{"compound": "pristine W(110)", "system": "SiH2I2 adsorbed, lateral cell area: 1.13 nm²", "method": "r²SCAN+rVV10", "remark": "a lower, reacted state exists", "d_min(Si_molecule–W_surface) [Å]": 2.47, "d_min(H_molecule–W_surface) [Å]": 1.85, "d_min(I_molecule–W_surface) [Å]": 2.98, "largest Si-H bond stretch on adsorption [%]": 15, "net molecular charge in the adsorbed state (Bader partitioning) [e]": -0.83}